DFT results

HISS gives a (100) slab of LiInS₂ [Pna2₁, orthorhombic] (film thickness 3.4 Å) a calculated minimum direct band gap of 4.005 eV. As measured, bulk LiInS2 (orthorhombic, Pna21) has a band gap of 3.57 eV.

r²SCAN gives a (100) slab of CsHgBrI₂ [P2₁/m, monoclinic] (film thickness 7.8 Å) a conduction band minimum below the vacuum level of 3.2 eV.

HSE predicts that Hf2AgS4 [Fd-3m] has an average DOS within approximately ±0.4 eV of the Fermi level of 0.339 states/eV per atom, a Voigt–Reuss–Hill shear modulus of 21.66 GPa, an isotropic Young's modulus in the Voigt–Reuss–Hill (VRH) scheme of 59.80 GPa, a C11 of 104.7 GPa, a C12 of 72.31 GPa and a C44 of 26.31 GPa.

r²SCAN gives FePt₂Mn [Cmmm, orthorhombic] a bulk elastic modulus of 196 GPa.

r2SCAN+rVV10 gives a neutral missing Ni atom (11-fold site) in LaPdNi₄ [Cmmm, orthorhombic] (cell size N_atoms = 36) an average DOS within approximately ±0.4 eV of the Fermi level of 0.884 states/eV per atom, a spin polarisation near the Fermi level of -55.84 %, a cell spin magnetic moment of 9.673 μ_B and a largest local magnetic moment (spin contribution) of 0.559 μ_B.

PET-OMAD-S (machine-learned potential) predicts that a (001) slab of V₂Mo₅ [C2/m, monoclinic] (film thickness 6.8 Å) has a γ_surf of 3.4 J m⁻².

HSE gives a neutral missing P atom (site 3 of 3) in In₆P₅As [Pmm2, orthorhombic] (cell size N_atoms = 24) a calculated largest gap near EF of 0.509 eV and a calculated E_LUMO − E_HOMO of 0.000 eV.

r²SCAN predicts that a (100) slab of Mg₃SnSe₄ [I-42m, tetragonal] (film thickness 6.1 Å) has a γ_surf of 0.7 J m⁻².